Calculated properties

Compound	Symmetry	Case	Functional	Remark	Result
Hg3Zn5FeSe9	Cm	dopants on nearby sites	r2SCAN meta-GGA	-	total spin moment per cell 8 μB; largest atomic spin magnetic moment 3.465 μB
MgScS2	R-3m	(11-20) surface, 10.8 Å thick film	HSE06 hybrid DFT	-	theoretical band gap 0.00 eV
Ca2Ir4ZnGe3	C222	germanium-site silicon (Si_Ge) (5-fold site), 1/9 substitution	MACE-MPA-0 (machine-learned potential)	-	substitutional energy -0.79 eV
TlZnCl3	C2/m	(001) surface, 19.4 Å film	HSE06 hybrid DFT	doubtful: the cell may not be fully relaxed	CBM depth below vacuum 2.58 eV
Cu2Al	I41/amd	(001) surface, 16.7 Å thick film	r2SCAN meta-GGA	-	DOS within ~0.2 eV of E_F 0.265 states/eV per atom
Sr2PdZn	R3m	(11-20) surface, 6.6 Å thick film	GGA-PBEsol	-	theoretical band gap 0.00 eV
AgAlSe2O8	C2/m	aluminum-site germanium (Ge_Al), 1/4 substitution	HSE06 hybrid DFT	-	theoretical maximum gap around the Fermi energy 2.835 eV; theoretical energy of the lowest unoccupied state relative to the highest occupied state 0.000 eV
Cu3SbS4	Pmn21	antimony-site cadmium (Cd_Sb), 1/4 substitution	HSE06 hybrid DFT	-	DOS within ~0.4 eV of E_F 0.339 states/eV per atom
BaFeSi3	-	(100) film, ~8 Å thick, indexed on the ordered crystal's axes, outermost Fe replaced by Cu	vdW-DF-cx	-	E_vac − E_F 3.06 eV
Mn5Si3-type Y5Si3	-	yttrium-site lead (Pb_Y) (8-fold site), 1/30 substitution	BEEF-vdW	-	DOS within ~0.4 eV of E_F 0.660 states/eV per atom
ScAuGa	P63/mmc	neutral antisite gold on the gallium sublattice (Au_Ga), cell size N_atoms = 36	BEEF-vdW	-	DOS within ~0.4 eV of E_F 0.576 states/eV per atom
Nb8Rh	I4/mmm	-	r2SCAN+rVV10	-	formation energy -0.16 eV atom⁻¹
CoNi5	Cmmm	-	GGA-PBEsol	-	formation energy 0.00 eV atom⁻¹
Ba2HgAsSb	P21/m	(100) surface, 15.3 Å film	SCAN	-	ionisation energy 2.99 eV
Cu3Au-type MnNi3	-	nickel-site tungsten (W_Ni), 1/24 substitution	GGA-PBEsol	-	DOS within ~0.4 eV of E_F 1.043 states/eV per atom; DOS spin polarization near E_F 12.38 %; largest atomic spin magnetic moment 3.097 μB
Ru2Co3Al5	P4/mmm	neutral missing cobalt atom (v_Co) (14-fold site), cell size N_atoms = 40	r2SCAN meta-GGA	-	DOS within ~0.4 eV of E_F 0.473 states/eV per atom